Simulation summary

Formula, Space group, Case, Method, Remark, Energy relative to the R3m (form 1) phase [meV/atom]
zinc-blende ZnS, F-43m, -, PW91, doubtful: it includes the strain energy of another functional's geometry, -0.88
CdS, R3m, started as R3m (form 2), PBE, -, 0.21